crystal; symmetry; system; functional; remark; result
BaTm₂Se₄; #62; -; DFT-HSE06; 4f levels left out; theoretical electronic band gap 2.10 eV
LuBiTe₃; #160; -; DFT-HSE06; -; theoretical electronic band gap 1.42 eV
VCoP; Pnma; -; r2SCAN+rVV10; -; "largest atom-resolved magnetic moment 1.19 μB; saturation magnetic polarisation Js 0.00 T; absolute spin polarisation at the Fermi level 0.00 %; energy advantage of parallel spin alignment over the best alternative arrangement -29 meV per magnetic atom"
GdNi₂Sn₂; #129; (100) slab; DFT-r2SCAN; -; electron work function 4.25 eV
Ba₁₇Ca₉SnO₂₇; #156; -; PBE0; -; E_f -2.60 eV/atom
LiSn3Se4; I4/mmm; -; r2SCAN+rVV10; -; total magnetic moment per atom 0.00 Bohr magnetons per atom
V2O3; C2/c; (11-1) surface; r2SCAN+U; -; "energy change upon H₂O adsorption on a metal or metalloid ion -1.20 eV; energy change upon NH₃ adsorption on a metal or metalloid ion -1.32 eV; E_ads(H₂O) − E_ads(NH₃) on a metal or metalloid ion 0.12 eV"
TaPtTe5; Cmcm; -; r2SCAN+rVV10; -; "crystallographic density Dx 8.52 g cm⁻³; decomposition energy (negative if stable) -9 meV atom⁻¹; cohesive energy (E_coh) 4.24 eV/atom; DOS at EF 0.20 per eV per atom"
In2AlN3; Cmc21; -; DFT-HSE06; -; "theoretical minimum direct band gap 2.10 eV; crystallographic density Dx 6.12 g cm⁻³; decomposition energy (negative if stable) 63 meV atom⁻¹"
Ga7Al24RuN32; Cm; (100) surface; DFT-r2SCAN; -; specific surface energy 2.07 J/m2
CaTi₂O₅; #59; -; DFT-HSE06; -; E_f -3.25 eV/atom
BaGd₂NiO₅; #71; (015) slab; r2SCAN+U+rVV10; -; specific surface energy 1.25 J/m2
K₂Te₂O₅; #14; -; DFT-HSE06; -; "theoretical minimum direct band gap 4.76 eV; theoretical energy gap including spin-orbit interaction 4.61 eV"
stannite Cu2HgGeTe4; I-42m; (001) surface; DFT-r2SCAN; -; ionization potential (IP) 4.77 eV
inverse perovskite La₃SnN; -; (100) slab; DFT-r2SCAN; -; specific surface energy 0.81 J/m2
Rh₂In₅; #12; (311̄) slab; RPBE; on (31−1), next to Rh; RPBE dissociative adsorption energy of H₂ (adjacent fragments) -0.11 eV